Calculations on the reaction hfac* + O* → CF3C(O)CC(CF3)O* + OH* on Ir(100) (hfac: hexafluoroacetylacetonate) with r2SCAN+rVV10//rev-vdW-DF2 (remark: not checked against measurements) yield an energy of reaction with all species adsorbed separately of -0.38 eV.

With RPBE-D3//r2SCAN+rVV10, we obtain for CF₂ adsorbed on hydroxylated MgO(111), with 13.1 bridging OH per nm² (molecular adsorbate, areal density 1.09 nm⁻²) (remark: not checked against measurements; at best metastable, as a reacted form is lower in r2SCAN+rVV10) an energy of adsorption, negative when adsorption is favorable of -0.63 eV.